Calculated properties

Cu2GaAlO4 in P-3m1, +2% biaxial strain in the (0001) plane
functional: DFT-PBE
lowest optical phonon frequency at Γ (imaginary shown as negative): 61.66 cm^-1